Q: What does N12 give for Ta5Mo [Cmmm]?
A: The D(E) averaged from about 0.2 eV below to about 0.2 eV above EF is 1.098 states/eV per atom.

Q: What does PBEsol give for TaCo4Ga3 [I4/mmm]?
A: The D(E) averaged from about 0.2 eV below to about 0.2 eV above EF is 0.391 states/eV per atom, the spin polarization near the Fermi level is 37.96 %, the G_Hill is 90.24 GPa, the Hill-averaged Young's modulus is 236.8 GPa, the c11 is 343.6 GPa and the c12 is 113.0 GPa.